SevenNet-0 (machine-learned potential) gives a (11$\bar{2}$0) slab of hexagonal TiSiC$_2$ [No. 186] (6.4 Å film) a surface energy of 2.34 J/m². DFT (PBE) gives a (10$\bar{1}$1) slab of α-Al$_2$O$_3$ (7.9 Å film) a calculated smallest direct gap of 3.754 eV. When bulk Al2O3 (α, R-3c) is measured, the band gap is 8.7 eV (single crystal).